According to DFT (r2SCAN), the Sc-Ni-Rh-Zn compound Sc4NiRh2Zn [R-3m] has an interband ε2 (0.5 eV) of 109, an interband ε2 (0.75 eV) of 41, an interband ε2 (1 eV) of 20, an interband ε2 (1.25 eV) of 12, an interband ε2 (1.5 eV) of 9.0 and an interband ε2 (2 eV) of 7.3.
According to DFT (r2SCAN), the zirconium rhodium silicide Zr2Rh3Si4 [Cmce] has a mean interband ε2 from 800 to 2500 nm of 32.
According to DFT (r2SCAN), the Fe-Ni-Rh compound Fe4NiRh5 [P4/mmm] has a site moments (Ni) of 1.08 μB.
At the DFT (r2SCAN) level, Mo2AlSi3 [P4mm] shows an energy of formation of -0.41 eV per atom.